Simulation summary

Crystal; Symmetry; Case; Method; Result
tetragonal Co3P; No. 82; on the lattice of Mn3P; DFT (r2SCAN); "electronic DOS in a window of about ±0.4 eV centered on the Fermi energy 0.756 states/eV per atom; spin polarization near the Fermi level -50.12 %; maximum site-projected spin moment 1.975 μB"
tetragonal ordered Mg0.5Zn0.5Rh2Ga; No. 119; -; PET-OMat-S (machine-learned potential); bulk modulus K 161 GPa
cubic AsFe3; No. 221; -; MACE-MPA-0 (machine-learned potential); formation energy 0.01 eV/atom
monoclinic ordered Hf0.5Zr0.5Si2C3; No. 8; -; DFT-PBEsol; harmonic mean of the directional hole effective masses 0.857 m_e